Computed values

r2SCAN+U run on Mg13Ni4O18V (space group P4/nmm) finished: bulk modulus = 176 GPa
DFT (r2SCAN) run on B6Co21Ge2 (space group Fm-3m) finished: bulk modulus = 232 GPa